First-principles data

With PBEsol on HSE06 geometries, we obtain for Mg on Si's site in 4H-SiC in P63mc (4H polytype, charge 0, spin 1, on the quasi-cubic site of Si, about Cs symmetry, nucleus: Si with 4 C at 1.85 to 1.90 Å, 3.76 Å from the atom with the most spin, mean of 2 alike) (remark: the isotropic part lacks core polarization) an isotropic ²⁹Si hyperfine coupling a of 8.27 MHz and an axial ²⁹Si hyperfine coupling b (A∥ = a + 2b) of -0.89 MHz.